Crystal, Symmetry, Case, Functional, Remark, Result, lab value
V2Si, I4/mcm, -, MACE-MPA-0 (machine-learned potential), -, volume 13.1 Å³/atom, -
Hg2GeSiP4, No. 82, -, PET-OMat-S (machine-learned potential), without LO-TO splitting, highest zone-center phonon frequency 435 cm-1, -
C10H14FeN4O12, No. 2, 4 GPa, HSE06, -, net magnetic moment 0.10 μB/atom, -
SnTi3, No. 221, -, LDA (VWN), -, density of states within about 0.2 eV of the Fermi level 1.532 states/eV per atom, -
Al2Se3 (aluminium selenide), No. 33, -, r2SCAN, -, lattice constant a 6.564 Å; lattice constant b 11.02 Å; lattice constant c 12.19 Å; density 4.384 g/cm³; mean distance to the nearest neighbour 2.411 Å; shortest distance from Se to its first shell of neighbours 2.357 Å, Al2Se3 (α): density 3.91 g/cm³
IrV3N, No. 221, -, BEEF-vdW, without LO-TO splitting, highest zone-center phonon frequency 712 cm-1, -
Ga2B3N3P2, I-4m2, -, PBEsol, doubtful: it relaxed to a cell whose proportions differ from the given one's by over 8%, volume 10.0 Å³/atom, -
MoCr6Nb, No. 123, -, r²SCAN+rVV10, -, density of states within about 0.2 eV of the Fermi level 0.502 states/eV per atom, -